First-principles data

r2SCAN+rVV10 shifted to the HSE06 gap predicts that FrAs<sub>4</sub>O<sub>6</sub>Br (space group P6/mmm) has a direct optical absorption onset E<sub>onset</sub> at 1 μm⁻¹ of 4.61 eV, a calculated absorption onset energy minus bandgap of 0.37 eV, a direct optical absorption onset E<sub>onset</sub> at 10 μm⁻¹ of 4.68 eV, a direct-transition absorption coefficient α(589 nm) of 0.00 per μm and an ideal solar cell efficiency η (thickness L = 0.5 μm, direct absorption) of 0.0 %.
r2SCAN shifted to the HSE06 gap gives benitoite-type TlGe<sub>3</sub>TaO<sub>9</sub> a direct optical absorption onset E<sub>onset</sub> at 1 μm⁻¹ of 5.55 eV, a calculated absorption onset energy minus bandgap of 0.21 eV, a direct optical absorption onset E<sub>onset</sub> at 10 μm⁻¹ of 5.72 eV, a direct-transition absorption coefficient α(589 nm) of 0.00 per μm and an ideal solar cell efficiency η (thickness L = 0.5 μm, direct absorption) of 0.0 %.
r2SCAN shifted to the HSE06 gap predicts that K2Cd2TeO6 (space group C2/m) has a direct optical absorption onset E<sub>onset</sub> at 1 μm⁻¹ of 4.15 eV, a calculated absorption onset energy minus bandgap of 0.79 eV, a direct optical absorption onset E<sub>onset</sub> at 10 μm⁻¹ of 4.91 eV, a direct-transition absorption coefficient α(589 nm) of 0.00 per μm and an ideal solar cell efficiency η (thickness L = 0.5 μm, direct absorption) of 0.2 %.
r2SCAN+rVV10 shifted to the HSE06 gap predicts that Cs<sub>3</sub>Ca<sub>2</sub>SnCl<sub>9</sub> (space group P-3m1) has a direct optical absorption onset E<sub>onset</sub> at 1 μm⁻¹ of 4.88 eV, a calculated absorption onset energy minus bandgap of 0.21 eV, a direct optical absorption onset E<sub>onset</sub> at 10 μm⁻¹ of 4.95 eV, a direct-transition absorption coefficient α(589 nm) of 0.00 per μm and an ideal solar cell efficiency η (thickness L = 0.5 μm, direct absorption) of 0.0 %.
r2SCAN+rVV10 shifted to the HSE06 gap gives C<sub>7</sub>H<sub>10</sub>S<sub>2</sub> (space group Fdd2) a direct optical absorption onset E<sub>onset</sub> at 1 μm⁻¹ of 5.46 eV, a calculated absorption onset energy minus bandgap of 0.71 eV, a direct optical absorption onset E<sub>onset</sub> at 10 μm⁻¹ of 6.89 eV, a direct-transition absorption coefficient α(589 nm) of 0.00 per μm and an ideal solar cell efficiency η (thickness L = 0.5 μm, direct absorption) of 0.0 %.
r2SCAN+rVV10 shifted to the HSE06 gap predicts that C<sub>4</sub>H<sub>5</sub>N<sub>3</sub>O<sub>5</sub> (space group Cmc2<sub>1</sub>) has a direct optical absorption onset E<sub>onset</sub> at 1 μm⁻¹ of 4.20 eV, a calculated absorption onset energy minus bandgap of 0.49 eV, a direct optical absorption onset E<sub>onset</sub> at 10 μm⁻¹ of 4.29 eV, a direct-transition absorption coefficient α(589 nm) of 0.00 per μm and an ideal solar cell efficiency η (thickness L = 0.5 μm, direct absorption) of 0.0 %.
r2SCAN shifted to the HSE06 gap gives K4Er3ScO8 (space group R-3m) (remark: 4f levels left out) a direct optical absorption onset E<sub>onset</sub> at 1 μm⁻¹ of 5.76 eV, a calculated absorption onset energy minus bandgap of 0.26 eV, a direct optical absorption onset E<sub>onset</sub> at 10 μm⁻¹ of 5.99 eV, a direct-transition absorption coefficient α(589 nm) of 0.00 per μm and an ideal solar cell efficiency η (thickness L = 0.5 μm, direct absorption) of 0.0 %.
r2SCAN+rVV10 shifted to the HSE06 gap gives Rb<sub>2</sub>MgBr<sub>4</sub> (space group I4/mmm) a direct optical absorption onset E<sub>onset</sub> at 1 μm⁻¹ of 5.31 eV, a calculated absorption onset energy minus bandgap of 0.27 eV, a direct optical absorption onset E<sub>onset</sub> at 10 μm⁻¹ of 5.94 eV, a direct-transition absorption coefficient α(589 nm) of 0.00 per μm and an ideal solar cell efficiency η (thickness L = 0.5 μm, direct absorption) of 0.0 %.
r2SCAN+U shifted to the HSE06 gap predicts that RbSrVF6 (space group Imma) has a direct optical absorption onset E<sub>onset</sub> at 1 μm⁻¹ of 6.30 eV, a calculated absorption onset energy minus bandgap of 2.43 eV, a direct optical absorption onset E<sub>onset</sub> at 10 μm⁻¹ of 7.41 eV, a direct-transition absorption coefficient α(589 nm) of 0.00 per μm and an ideal solar cell efficiency η (thickness L = 0.5 μm, direct absorption) of 0.0 %.
r2SCAN+rVV10 shifted to the HSE06 gap gives Rb<sub>3</sub>At<sub>2</sub>Br (space group Immm) a direct optical absorption onset E<sub>onset</sub> at 1 μm⁻¹ of 4.16 eV, a calculated absorption onset energy minus bandgap of 0.09 eV, a direct optical absorption onset E<sub>onset</sub> at 10 μm⁻¹ of 5.13 eV, a direct-transition absorption coefficient α(589 nm) of 0.00 per μm and an ideal solar cell efficiency η (thickness L = 0.5 μm, direct absorption) of 0.0 %.
r2SCAN+U shifted to the HSE06 gap gives ZnCr<sub>2</sub>GeO<sub>6</sub> (space group R3) a direct optical absorption onset E<sub>onset</sub> at 1 μm⁻¹ of 4.41 eV, a calculated absorption onset energy minus bandgap of 0.11 eV, a direct optical absorption onset E<sub>onset</sub> at 10 μm⁻¹ of 4.65 eV, a direct-transition absorption coefficient α(589 nm) of 0.00 per μm and an ideal solar cell efficiency η (thickness L = 0.5 μm, direct absorption) of 0.0 %.
r2SCAN+rVV10 shifted to the HSE06 gap gives CsCu<sub>2</sub>I<sub>3</sub> (space group Cmcm) a direct optical absorption onset E<sub>onset</sub> at 1 μm⁻¹ of 3.70 eV, a calculated absorption onset energy minus bandgap of 0.47 eV, a direct optical absorption onset E<sub>onset</sub> at 10 μm⁻¹ of 4.28 eV, a direct-transition absorption coefficient α(589 nm) of 0.00 per μm and an ideal solar cell efficiency η (thickness L = 0.5 μm, direct absorption) of 1.3 %.
r2SCAN shifted to the HSE06 gap gives K<sub>7</sub>SrGd<sub>2</sub>B<sub>15</sub>O<sub>30</sub> (space group R32) a direct optical absorption onset E<sub>onset</sub> at 1 μm⁻¹ of 6.90 eV, a calculated absorption onset energy minus bandgap of 0.80 eV, a direct optical absorption onset E<sub>onset</sub> at 10 μm⁻¹ of 7.72 eV, a direct-transition absorption coefficient α(589 nm) of 0.00 per μm and an ideal solar cell efficiency η (thickness L = 0.5 μm, direct absorption) of 0.0 %.
r2SCAN+rVV10 shifted to the HSE06 gap predicts that C16H12Br2CuN4 (space group P-1) has a direct optical absorption onset E<sub>onset</sub> at 1 μm⁻¹ of 2.80 eV, a calculated absorption onset energy minus bandgap of 0.00 eV, a direct optical absorption onset E<sub>onset</sub> at 10 μm⁻¹ of 4.30 eV, a direct-transition absorption coefficient α(589 nm) of 0.00 per μm and an ideal solar cell efficiency η (thickness L = 0.5 μm, direct absorption) of 4.4 %.
r2SCAN+rVV10 shifted to the HSE06 gap predicts that C<sub>10</sub>H<sub>12</sub>N<sub>2</sub> (space group Cc) has a direct optical absorption onset E<sub>onset</sub> at 1 μm⁻¹ of 3.84 eV, a calculated absorption onset energy minus bandgap of 0.00 eV, a direct optical absorption onset E<sub>onset</sub> at 10 μm⁻¹ of 3.92 eV, a direct-transition absorption coefficient α(589 nm) of 0.00 per μm and an ideal solar cell efficiency η (thickness L = 0.5 μm, direct absorption) of 0.2 %.
r2SCAN shifted to the HSE06 gap gives SrLaMgNbO<sub>6</sub> (space group I-4) a direct optical absorption onset E<sub>onset</sub> at 1 μm⁻¹ of 5.34 eV, a calculated absorption onset energy minus bandgap of 0.18 eV, a direct optical absorption onset E<sub>onset</sub> at 10 μm⁻¹ of 5.49 eV, a direct-transition absorption coefficient α(589 nm) of 0.00 per μm and an ideal solar cell efficiency η (thickness L = 0.5 μm, direct absorption) of 0.0 %.
r2SCAN+rVV10 shifted to the HSE06 gap gives Be(BH4)2 (space group C2/c) a direct optical absorption onset E<sub>onset</sub> at 1 μm⁻¹ of 7.98 eV, a calculated absorption onset energy minus bandgap of 0.24 eV, a direct optical absorption onset E<sub>onset</sub> at 10 μm⁻¹ of 8.11 eV, a direct-transition absorption coefficient α(589 nm) of 0.00 per μm and an ideal solar cell efficiency η (thickness L = 0.5 μm, direct absorption) of 0.0 %.
r2SCAN+rVV10 shifted to the HSE06 gap gives In2GaNpCl6 (space group R3) a direct optical absorption onset E<sub>onset</sub> at 1 μm⁻¹ of 3.29 eV, a calculated absorption onset energy minus bandgap of 0.11 eV, a direct optical absorption onset E<sub>onset</sub> at 10 μm⁻¹ of 4.61 eV, a direct-transition absorption coefficient α(589 nm) of 0.00 per μm and an ideal solar cell efficiency η (thickness L = 0.5 μm, direct absorption) of 1.7 %.
r2SCAN shifted to the HSE06 gap predicts that orthorhombic KBF<sub>4</sub> has a direct optical absorption onset E<sub>onset</sub> at 1 μm⁻¹ of 11.27 eV, a calculated absorption onset energy minus bandgap of 0.64 eV, a direct optical absorption onset E<sub>onset</sub> at 10 μm⁻¹ of 11.71 eV, a direct-transition absorption coefficient α(589 nm) of 0.00 per μm and an ideal solar cell efficiency η (thickness L = 0.5 μm, direct absorption) of 0.0 %.
r2SCAN shifted to the HSE06 gap predicts that YAuS2 (space group Pnma) has a direct optical absorption onset E<sub>onset</sub> at 1 μm⁻¹ of 3.36 eV, a calculated absorption onset energy minus bandgap of 0.32 eV, a direct optical absorption onset E<sub>onset</sub> at 10 μm⁻¹ of 3.71 eV, a direct-transition absorption coefficient α(589 nm) of 0.00 per μm and an ideal solar cell efficiency η (thickness L = 0.5 μm, direct absorption) of 1.9 %.
r2SCAN+rVV10 shifted to the HSE06 gap predicts that PbHg<sub>2</sub>Cl<sub>6</sub> (space group P-1) has a direct optical absorption onset E<sub>onset</sub> at 1 μm⁻¹ of 3.87 eV, a calculated absorption onset energy minus bandgap of 0.30 eV, a direct optical absorption onset E<sub>onset</sub> at 10 μm⁻¹ of 4.28 eV, a direct-transition absorption coefficient α(589 nm) of 0.00 per μm and an ideal solar cell efficiency η (thickness L = 0.5 μm, direct absorption) of 0.1 %.
r2SCAN shifted to the HSE06 gap + spin-orbit coupling predicts that Pb<sub>3</sub>P<sub>6</sub>O<sub>6</sub>N<sub>8</sub> (space group P-3) has a direct optical absorption onset E<sub>onset</sub> at 1 μm⁻¹ of 4.19 eV, a calculated absorption onset energy minus bandgap of 0.59 eV, a direct optical absorption onset E<sub>onset</sub> at 10 μm⁻¹ of 4.70 eV, a direct-transition absorption coefficient α(589 nm) of 0.00 per μm and an ideal solar cell efficiency η (thickness L = 0.5 μm, direct absorption) of 0.1 %.
r2SCAN shifted to the HSE06 gap + spin-orbit coupling predicts that Fr2NaAlF6 (space group R-3m) has a direct optical absorption onset E<sub>onset</sub> at 1 μm⁻¹ of 8.22 eV, a calculated absorption onset energy minus bandgap of 0.11 eV, a direct optical absorption onset E<sub>onset</sub> at 10 μm⁻¹ of 9.14 eV, a direct-transition absorption coefficient α(589 nm) of 0.00 per μm and an ideal solar cell efficiency η (thickness L = 0.5 μm, direct absorption) of 0.0 %.
r2SCAN+rVV10 shifted to the HSE06 gap predicts that Tl2PbCl8 (space group C2/m) has a direct optical absorption onset E<sub>onset</sub> at 1 μm⁻¹ of 3.21 eV, a calculated absorption onset energy minus bandgap of 0.32 eV, a direct optical absorption onset E<sub>onset</sub> at 10 μm⁻¹ of 3.44 eV, a direct-transition absorption coefficient α(589 nm) of 0.00 per μm and an ideal solar cell efficiency η (thickness L = 0.5 μm, direct absorption) of 2.4 %.